Compound	Space group	Case	Theory	Theoretical E_gap [eV]
Ta2CSeTe	-	2D slab	HSE06+D3(BJ)	0.00
In4P2AsSb	I-4, #82	-	PBEsol+SOC	0.00
Ti3In intermetallic	Pmmn, #59	-	MS-B86bl	0.00
Ta3Ti3WIr5 intermetallic	Cmm2, #35	(1+1) SL	HISS	0.00
ZrTiTe2	P-6m2	1 + 1 superlattice	WC	0.00
TiSiO4 (titanium orthosilicate)	I4_1md, #109	-	HSE06	3.37
magnesium zirconium titanium oxide (Mg2ZrTiO6)	R3, #146	(1+1) SL	MS-B86bl	4.02
barium copper bismuth arsenide (Ba2Cu2BiAs)	P-3m1, #164	(2+2) SL	r2SCAN	0.00